Simulation summary

At the r2SCAN+rVV10 level, a shorted capacitor of polar (Pca21) Hf0.5Zr0.5O2 (001) between Mo(110) electrodes (8 cation planes thick, ordered alloy, bcc Mo strained to fit the film, abrupt single-domain model, polarization counted from cubic fluorite, polarized from bottom to top, with one O vacancy between cation planes 6 and 7 from the bottom, on a site that is fourfold in the bulk, one per 79 Å², neutral cell, planes counted from the interface that the polarization points away from) (remark: not checked against measurements) shows a defect-induced band-edge shift in cation plane 1 (referenced to E_F) of -0.01 eV, a defect-induced band-edge shift in cation plane 2 (referenced to E_F) of -0.03 eV, a defect-induced band-edge shift in cation plane 3 (referenced to E_F) of -0.04 eV, a defect-induced band-edge shift in cation plane 4 (referenced to E_F) of -0.06 eV, a defect-induced band-edge shift in cation plane 5 (referenced to E_F) of -0.08 eV and a defect-induced band-edge shift in cation plane 6 (referenced to E_F) of -0.03 eV.
At the r2SCAN+rVV10 level, a ferroelectric Pca2_1 Hf0.5Zr0.5O2(001) film sandwiched between Ti-terminated TiN(111) electrodes under short-circuit conditions (8 cation planes thick, ordered alloy, rock-salt TiN strained to fit the film, abrupt single-domain model, polarization counted from cubic fluorite, polarized from bottom to top, with one O vacancy between cation planes 5 and 6 from the bottom, on a site that is fourfold in the bulk, one per 79 Å², neutral cell, planes counted from the interface that the polarization points away from) (remark: not checked against measurements; the film became distorted at an interface) shows a defect-induced band-edge shift in cation plane 1 (referenced to E_F) of -0.01 eV, a defect-induced band-edge shift in cation plane 2 (referenced to E_F) of -0.02 eV, a defect-induced band-edge shift in cation plane 3 (referenced to E_F) of -0.01 eV, a defect-induced band-edge shift in cation plane 4 (referenced to E_F) of -0.01 eV, a defect-induced band-edge shift in cation plane 5 (referenced to E_F) of 0.09 eV and a defect-induced band-edge shift in cation plane 6 (referenced to E_F) of 0.09 eV.
At the r2SCAN+rVV10 level, the short-circuited Ru(0001)/Pca2_1-Hf0.5Zr0.5O2(111)/Ru(0001) heterostructure (6 cation planes thick, ordered alloy, hcp Ru strained to fit the film, abrupt single-domain model, polarization counted from cubic fluorite, polarized from bottom to top, with one O vacancy just under cation plane 3 from the bottom (by its place in the cubic fluorite), on a site that is threefold in the bulk, one per 45 Å², neutral cell, planes counted from the interface that the polarization points away from) (remark: not checked against measurements) shows a defect-induced band-edge shift in cation plane 1 (referenced to E_F) of -0.31 eV, a defect-induced band-edge shift in cation plane 2 (referenced to E_F) of -0.80 eV, a defect-induced band-edge shift in cation plane 3 (referenced to E_F) of -0.88 eV, a defect-induced band-edge shift in cation plane 4 (referenced to E_F) of -0.72 eV, a defect-induced band-edge shift in cation plane 5 (referenced to E_F) of -0.37 eV and a defect-induced band-edge shift in cation plane 6 (referenced to E_F) of -0.06 eV.